Q: What does DFT-HSE06 give for Ba3Ca3Bi2SbH3 (R32) (at 4 GPa)?
A: The cell parameter a is 8.841 Å, the c-axis length is 14.01 Å, the mass density is 5.646 g/cm^3, the mean NN distance is 2.635 Å, the shortest Sb–X distance (X in the first shell) is 2.925 Å and the d_max from Sb to its first coordination shell is 2.925 Å.

Task: estimate the DFT-r2SCAN result for Ti (titanium) (P6/mmm) (uniaxial [1-100] strain of +1.2%).
Answer: cell parameter a 4.604 Å, c-axis length 2.821 Å, mass density 4.643 g/cm^3, mean NN distance 2.697 Å, shortest Ti–X distance (X in the first shell) 2.636 Å and d_max from Ti to its first coordination shell 3.017 Å
In experiments on unstrained Ti (P63/mmc), the density is 4.5 g/cm³ (wire). In experiments on unstrained Ti (ω, hexagonal, P6/mmm), a = 4.625, c = 2.813 Å (298 K).

Task: estimate the HSE06+D3 result for LaFBr2 (P63/mmc).
Answer: cell parameter a 4.206 Å, c-axis length 14.32 Å, mass density 4.808 g/cm^3, mean NN distance 2.773 Å, shortest F–X distance (X in the first shell) 2.428 Å and d_max from F to its first coordination shell 2.428 Å

Q: What does DFT-r2SCAN give for Th2NAsO (P3m1) (ε_biax = +1% in the (0001) plane)?
A: The cell parameter a is 4.099 Å, the c-axis length is 6.939 Å, the mass density is 9.358 g/cm^3, the mean NN distance is 2.494 Å, the shortest As–X distance (X in the first shell) is 3.042 Å and the d_max from As to its first coordination shell is 3.596 Å.

Task: estimate the DFT-r2SCAN result for Sn6Si3Ge (R3m) (-0.5% uniaxial strain along [11-20]).
Answer: cell parameter a 4.349 Å, c-axis length 53.32 Å, mass density 4.975 g/cm^3, mean NN distance 2.589 Å, shortest Sn–X distance (X in the first shell) 2.593 Å and d_max from Sn to its first coordination shell 2.845 Å

Q: What does DFT-r2SCAN give for NaBTiO4 (I-4)?
A: The cell parameter a is 4.920 Å, the c-axis length is 7.287 Å, the mass density is 2.742 g/cm^3 and the mean NN distance is 1.650 Å.

Task: estimate the DFT-r2SCAN result for ScInAl2N4 (P-4m2).
Answer: cell parameter a 3.281 Å, c-axis length 9.360 Å, mass density 4.446 g/cm^3, mean NN distance 1.971 Å, shortest N–X distance (X in the first shell) 1.918 Å and d_max from N to its first coordination shell 2.142 Å

Q: What does DFT-r2SCAN give for Y3Sb2Se (P-3m1)?
A: The cell parameter a is 4.297 Å, the c-axis length is 10.47 Å, the mass density is 5.845 g/cm^3 and the mean NN distance is 3.018 Å.